{"compound": "Ta(110) (clean surface)", "system": "reacted TaCl5 (split into Cl3Ta (on Ta) and 2 × Cl (on Ta)), coverage 0.81 per nm²", "method": "r2SCAN on r2SCAN+rVV10 geometries", "remark": "other products may be lower", "work function with the adsorbate present [eV]": 4.55}
{"compound": "Ir(111), with a quarter layer of O in fcc hollows (2×2)", "system": "reacted SOCl2 (split into ClOS (on Ir and O) and Cl (on Ir)), coverage 0.98 per nm²", "method": "r2SCAN on r2SCAN+rVV10 geometries", "remark": "other products may be lower", "work function with the adsorbate present [eV]": 5.98}
{"compound": "Ru(0001) fully covered with fcc-site H", "system": "intact adsorbed CF3, coverage 0.99 per nm²", "method": "r2SCAN on r2SCAN+rVV10 geometries", "remark": "at best metastable, as a reacted form is lower", "work function with the adsorbate present [eV]": 5.54}
{"compound": "NH-terminated TiN(111) (1 ML of NH on the sites of the next N layer)", "system": "adsorbed product of the step N-H* + AlMe2(OiPr) → N-AlMe(OiPr)* + CH4, coverage 1.08 per nm²", "method": "r2SCAN on r2SCAN+rVV10 geometries", "remark": "an idealized termination; the product may have lower forms", "work function with the adsorbate present [eV]": 3.26}
{"compound": "Cu(111) (clean surface)", "system": "adsorbed product of the step W(CO)5* → W(CO)4* + CO* (earlier: W(CO)6 dissociates at its bond to CO), coverage 1.14 per nm²", "method": "r2SCAN on r2SCAN+rVV10 geometries", "remark": "the product may have lower forms", "work function with the adsorbate present [eV]": 5.81}
{"compound": "Ti(0001) (clean surface)", "system": "adsorbed product of the step WCl5 → WCl4* + Cl*, coverage 0.84 per nm²", "method": "r2SCAN on r2SCAN+rVV10 geometries", "remark": "the product may have lower forms", "work function with the adsorbate present [eV]": 4.15}
{"compound": "bare Mo(110)", "system": "adsorbed product of the step AlHMe2 → AlMe2* + H*, coverage 0.89 per nm²", "method": "r2SCAN on r2SCAN+rVV10 geometries", "remark": "the product may have lower forms", "work function with the adsorbate present [eV]": 4.38}
{"compound": "Pt(111) (clean surface)", "system": "adsorbed atomic N, coverage 0.94 per nm²", "method": "r2SCAN on r2SCAN+rVV10 geometries", "work function with the adsorbate present [eV]": 5.80}
{"compound": "bare W(110)", "system": "intact adsorbed BuNH2, coverage 0.88 per nm²", "method": "r2SCAN on r2SCAN+rVV10 geometries", "work function with the adsorbate present [eV]": 3.77}
{"compound": "Co(0001) (clean surface)", "system": "adsorbed product of the step GaMe3 → GaMe2* + Me*, coverage 1.19 per nm²", "method": "r2SCAN on r2SCAN+rVV10 geometries", "remark": "the product may have lower forms", "work function with the adsorbate present [eV]": 4.15}